DFT results

| compound | system | functional | remark | interlayer spacing (between the lower Ru and the upper CaSi) [Å] |
|---|---|---|---|---|
| hcp Ru(0001) / Ca-terminated CrB-type CaSi(010) junction | bottom → top, 6:2 surface cells, ε_max = 2%, close-packed rows ∥ | DFT (r2SCAN) | an idealized interface; the two crystals' first layers interlock; a lower structure may exist | -0.05 |